Substitutional P on the Si site paired with a vacancy on the Si sublattice in 3C-silicon carbide (#216) (3C polytype, charge 0, spin 3/2, about Cs symmetry, nucleus: Si with 4 C at 1.84 to 1.90 Å, 1.84 Å from the atom with the most spin, mean of 2 alike) was studied in r2SCAN on HSE06 geometries (remark: the isotropic part lacks core polarization), where its isotropic part of the ²⁹Si hyperfine tensor equals 9.94 MHz and its anisotropic HF interaction constant b for ²⁹Si (defined by A∥ = a + 2b) equals 0.16 MHz.